crystal	symmetry	theory	remark	calculated min. direct gap [eV]	calculated E_g (with SOC) [eV]
ErCl3	P63/mmc	HSE06 hybrid DFT	4f levels left out	4.65	4.63